Computed values

* SrZnAg (P-6m2): optB88-vdW volume per atom 26.4 Å³/atom
* NiSiO<sub>3</sub> (R-3), -1.5% strain applied along the [0001] axis: MACE-MPA-0 (machine-learned potential) volume per atom 9.0 Å³/atom
* LaAu<sub>2</sub>ZnSi<sub>2</sub> (P-3m1): SevenNet-0 (machine-learned potential) volume per atom 19.4 Å³/atom
* ZrTi3C4 (I4/mmm): PBEsol volume per atom 10.7 Å³/atom
* Hg<sub>3</sub>ZnSeTe<sub>3</sub> (Cm): r2SCAN volume per atom 32.1 Å³/atom
* InGa<sub>3</sub>As<sub>3</sub>Sb (Pm): HSE06 volume per atom 25.8 Å³/atom
* TaW<sub>3</sub>Mo<sub>4</sub> (Pmm2): PET-OMAD-S (machine-learned potential) volume per atom 16.0 Å³/atom
* BeCdZn2Se4 (R3m): SevenNet-0 (machine-learned potential) volume per atom 23.5 Å³/atom
* Li<sub>2</sub>ScTlS<sub>2</sub>Se<sub>2</sub> (P1), -1.5% strain applied along the [010] axis: r2SCAN volume per atom 25.0 Å³/atom
* Al<sub>2</sub>B<sub>3</sub>N<sub>5</sub> (Imm2), at a pressure of 3 GPa: PET-OMat-S+D3(BJ) (machine-learned potential) volume per atom 7.5 Å³/atom
* PbCdTe<sub>2</sub> (P3m1): rVV10 volume per atom 35.5 Å³/atom
* K2LaAgI6 (P-3m1): HSE06 volume per atom 46.2 Å³/atom
* MgHg<sub>2</sub>Se<sub>3</sub> (Cm): PET-OMat-S (machine-learned potential) volume per atom 29.4 Å³/atom
* LuScHf<sub>2</sub>Ge<sub>8</sub> (Cm): optB88-vdW volume per atom 19.2 Å³/atom
* NiAu (P4/nmm), at a pressure of 4 GPa: r2SCAN+rVV10 volume per atom 13.6 Å³/atom
* Mg4Pt3AuSb4 (P-43m): PBEsol volume per atom 21.0 Å³/atom